Computed values

With HSE06 hybrid DFT, we obtain for Ge$_{3}$Sn$_{2}$S$_{3}$Te$_{2}$ in #8 (remark: doubtful: it includes the strain energy of another functional's geometry) a formation energy per atom of -0.15 eV per atom. With r2SCAN meta-GGA, we obtain for CsPbCO3F in P-6m2 a formation energy per atom of -1.96 eV per atom. Calculations on Sc4ZrAg5 in P4/mmm with r2SCAN+D3(BJ) yield a formation energy per atom of -0.22 eV per atom. With DFT-LDA, we obtain for C7H6N4O in P-1 (remark: doubtful: it includes the strain energy of another functional's geometry) a formation energy per atom of -0.01 eV per atom.